Calculated properties

Compound  Space group  System  Method  Remark  Result  expt.
LaBiIn2O6  Pmn21  -  hybrid DFT (HSE06)  -  strong-absorption onset (α = 10 μm⁻¹) 4.550 eV; 589 nm reflectivity 15.91 %; RI at 589 nm 2.327; extinction coefficient at 589 nm 0.000; RI at 193 nm 2.568; extinction coefficient at 193 nm 1.286  -
TiGeO<sub>4</sub>  I-4m2  -  hybrid DFT (HSE06)  -  strong-absorption onset (α = 10 μm⁻¹) 4.604 eV; 589 nm reflectivity 12.98 %; RI at 589 nm 2.126; extinction coefficient at 589 nm 0.000; RI at 193 nm 2.046; extinction coefficient at 193 nm 1.035  -
CaReF<sub>6</sub>  R-3  ε = -2.4% along [0001], all other strain components zero  B1WC  -  strong-absorption onset (α = 10 μm⁻¹) 7.644 eV; 589 nm reflectivity 3.407 %; RI at 589 nm 1.453; extinction coefficient at 589 nm 0.000; RI at 193 nm 1.597; extinction coefficient at 193 nm 0.002  -
TeSe<sub>3</sub>O<sub>8</sub>  Pm  ε = +2% along [010], all other strain components zero  r2SCAN+D3(BJ)  -  strong-absorption onset (α = 10 μm⁻¹) 4.278 eV; 589 nm reflectivity 14.05 %; RI at 589 nm 2.199; extinction coefficient at 589 nm 0.000; RI at 193 nm 2.087; extinction coefficient at 193 nm 1.503  -
As<sub>4</sub>Se<sub>2</sub>S<sub>3</sub>  C2/c  ε = -3.6% along [100], all other strain components zero  revPBE0  -  strong-absorption onset (α = 10 μm⁻¹) 2.739 eV; 589 nm reflectivity 28.24 %; RI at 589 nm 3.268; RI at 193 nm 2.256; extinction coefficient at 193 nm 1.840  -
HfOI<sub>2</sub>  R3m  -  rev-vdW-DF2  -  strong-absorption onset (α = 10 μm⁻¹) 2.570 eV; 589 nm reflectivity 28.28 %; RI at 589 nm 3.266; extinction coefficient at 589 nm 0.133; RI at 193 nm 1.840; extinction coefficient at 193 nm 1.641  -
Al4B2N2As3P  P1  at 15 GPa  evGW0@r2SCAN  doubtful  strong-absorption onset (α = 10 μm⁻¹) 3.300 eV; 589 nm reflectivity 25.45 %; RI at 589 nm 3.034; extinction coefficient at 589 nm 0.072; RI at 193 nm 3.025; extinction coefficient at 193 nm 2.437  -
Cu<sub>3</sub>AgZn<sub>2</sub>Si<sub>2</sub>Te<sub>8</sub>  C2  -  DFT-PBEsol  -  strong-absorption onset (α = 10 μm⁻¹) 1.211 eV; 589 nm reflectivity 33.56 %; RI at 589 nm 3.534; extinction coefficient at 589 nm 0.848; RI at 193 nm 1.421; extinction coefficient at 193 nm 2.245  -
SrAl<sub>2</sub>O<sub>4</sub>  P2<sub>1</sub>  -1% (010) biaxial strain  TM  -  strong-absorption onset (α = 10 μm⁻¹) 5.671 eV; 589 nm reflectivity 7.424 %; RI at 589 nm 1.749; extinction coefficient at 589 nm 0.000; RI at 193 nm 2.150; extinction coefficient at 193 nm 0.274  unstrained SrAl2O4 (P21): refractive index = 1.663 (at 589 nm, greatest principal value)
cubic CeGaO3 (cerium gallate)  Pm-3m, cubic  -  DFT (r2SCAN)  doubtful: the run may have ended in a false, metastable or unconverged electronic or spin state  strong-absorption onset (α = 10 μm⁻¹) 3.811 eV; 589 nm reflectivity 14.66 %; RI at 589 nm 2.241; extinction coefficient at 589 nm 0.000; RI at 193 nm 2.578; extinction coefficient at 193 nm 0.775  -
SrNb<sub>2</sub>S<sub>6</sub>  P-31m  -  DFT (r2SCAN)  -  strong-absorption onset (α = 10 μm⁻¹) 1.401 eV; 589 nm reflectivity 36.82 %; RI at 589 nm 2.998; extinction coefficient at 589 nm 1.732; RI at 193 nm 1.569; extinction coefficient at 193 nm 1.344  -
Pb<sub>4</sub>O<sub>2</sub>TeSe  Amm2  -  hybrid DFT (HSE06)  -  strong-absorption onset (α = 10 μm⁻¹) 1.842 eV; 589 nm reflectivity 45.83 %; RI at 589 nm 4.569; extinction coefficient at 589 nm 1.650; RI at 193 nm 1.105; extinction coefficient at 193 nm 1.953  -
Sr<sub>2</sub>ZnPSb  Cmc2<sub>1</sub>  under 4 GPa pressure  DFT (r2SCAN)  -  strong-absorption onset (α = 10 μm⁻¹) 1.967 eV; 589 nm reflectivity 35.65 %; RI at 589 nm 3.863; extinction coefficient at 589 nm 0.603; RI at 193 nm 1.331; extinction coefficient at 193 nm 1.798  -
SrPbZn2O2S2  P3m1  +1.2% uniaxial strain along [11-20]  r2SCAN+rVV10  -  strong-absorption onset (α = 10 μm⁻¹) 3.380 eV; 589 nm reflectivity 19.41 %; RI at 589 nm 2.575; extinction coefficient at 589 nm 0.000; RI at 193 nm 2.287; extinction coefficient at 193 nm 1.359  -
Sr<sub>2</sub>Ca<sub>2</sub>AsBiO  I4mm  +3% (110) biaxial strain, out-of-plane dimension fixed  hybrid DFT (HSE06)  -  strong-absorption onset (α = 10 μm⁻¹) 2.495 eV; 589 nm reflectivity 28.06 %; RI at 589 nm 3.240; RI at 193 nm 1.270; extinction coefficient at 193 nm 1.787  -
SrO  P6<sub>3</sub>/mmc  +2% (11-20) biaxial strain  DFT (r2SCAN)  -  strong-absorption onset (α = 10 μm⁻¹) 4.161 eV; 589 nm reflectivity 10.74 %; RI at 589 nm 1.975; extinction coefficient at 589 nm 0.000; RI at 193 nm 1.735; extinction coefficient at 193 nm 0.784  unstrained SrO (Fm-3m): refractive index = 1.87 (average index)